## AlN (aluminium nitride) (P63mc), ordered Ga-for-Al substitution (1 per 8 Al sites), wurtzite phase, neutral Al7GaN8 cell with P3m1 symmetry, under uniaxial tensile stress in the [0001] direction
DFT (r2SCAN) results
transverse strain along [2-1-10] at 15% tensile strain: -1.3 %
transverse strain along [2-1-10] at 16.2% tensile strain: -1.2 %
transverse strain along [2-1-10] at 17.5% tensile strain: -1.1 %

## interstitial Zn atom in sp²-bonded a-BN, averaged over the lowest-energy site in each cell
DFT (r2SCAN) results
remark: not checked against measurements; the glass is a bond-switching model
(0/+2) level relative to the valence band maximum: 0.41 eV

## (101) surface of α-cristobalite SiO2 bearing 2.4 trimethylsiloxy and 2.4 OH groups per nm², etch step (*O)Si(CH3)3 + COF2(g) → (*O)SiF(CH3)2 + CH3(COF)(g) (COF2 replacing CH3), surface unit cell of 1.63 nm²
RPBE//r2SCAN+rVV10 results
remark: not checked against measurements; a better way to the gas may need less
product desorption energy: -0.14 eV

## gaseous CH2FI, name: fluoroiodomethane
CCSD(T)//ωB97X-D3(BJ) results
remark: not checked against measurements; not a one-electron transition, so may not be a spectrum's first strong band
anion vertical detachment energy (anion consists of loosely bound fragments): 3.19 eV

## indium zinc oxide (amorphous, 5 In per 1 Zn), In atom (bonded to 4 O; to 5 O without the defect; 2.52 Å from the defect) at an O vacancy (charge 0; the missing O was bonded to 3 In; nearest metals In at 1.9 Å, In at 2.5 Å, In at 2.5 Å, In at 3.1 Å and In at 3.3 Å)
DFT (r2SCAN) results
remark: such values missed their lab check, which had only other elements; a learned potential made the glass; it may ionize in a larger cell
¹¹⁵In quadrupole coupling C_Q (eQV_zz/h): 621 MHz
quadrupole asymmetry parameter η: 0.45

## Ga_Cu in the outermost atomic layer of Cu(100)
rev-vdW-DF2 results
z(Ga) − z(top atoms of clean surface): 0.19 Å
distance of Ga from the ideal lattice position: 0.19 Å
nearest Ga–Cu separation: 2.56 Å
atoms-in-molecules (AIM) charge of gallium: 0.20 e
maximum atomic displacement d_max in the host: 0.02 Å

## Bi substituting for Al at the Σ7 (321)[-111] symmetric tilt grain boundary in fcc Al, one Bi atom per 0.30 nm² of boundary, pulled along its normal at 0 K with the lateral lattice held, 52-site bicrystal 4.9 Å across at its narrowest with boundaries 14 Å apart, strain counted from the clean bicrystal's length, tension positive
DFT-PBEsol results
remark: not fully relaxed; a rearranged structure's, as it has already given way in part
normal stress σn (ε = 27%): 5.5 GPa

## gaseous ClF5, name: chlorine pentafluoride
r2SCAN-D4//ωB97X-D3(BJ) results
remark: not checked against measurements
ionization energy without geometry relaxation: 12.99 eV
adiabatic ionization energy (AIE): 12.47 eV
VEA: 1.15 eV
adiabatic electron affinity (AEA): 4.26 eV
negative-ion vertical detachment energy: 5.70 eV

## brookite TiO2(100) (Pbca, free-standing slab, 6 cation layers), Miller indices referred to a 9.2 × 5.4 × 5.1 Å cell, 1 HCl adsorbed per 28 Å² surface cell on each side
PBEsol on r2SCAN+rVV10 geometries results
remark: not checked against measurements
surface energy γ (mean of both faces, relative to the crystal and free HCl at 0 K): 0.33 J/m2
integral adsorption energy per HCl, starting from the uncovered film (negative for exothermic uptake): -1.179 eV

## gas-phase ion-pair formation e⁻ + Ru(acac)3 → Ru(acac)2⁺ + acac⁻ + e⁻, acac: acetylacetonato
B2GP-PLYP-D3(BJ)//ωB97X-D3(BJ) results
remark: not checked against measurements
reaction threshold energy from thermochemistry at 0 K: 6.94 eV

## otherwise H-terminated Si(110), reaction SnCl2(g) → SnCl2* (addition to dangling bonds; the Sn atom bridges the two sites) at two bonded surface atoms (bare Si and bare Si), surface cell area 1.25 nm²
r2SCAN+rVV10 results
TS bond distance Sn-Si, shorter of the two bonds formed in the reaction: 2.78 Å
TS bond distance Sn-Si, longer of the two bonds formed in the reaction: 3.35 Å
minimum possible magnitude of the imaginary frequency at the saddle point: 43 cm⁻¹

## capture of a free electron by vapor-phase SiF(OH)3 with dissociation to SiF(OH)2⁻ + OH
CCSD(T)//ωB97X-D3(BJ) results
remark: not checked against measurements
reaction threshold energy from thermochemistry at 0 K: 4.29 eV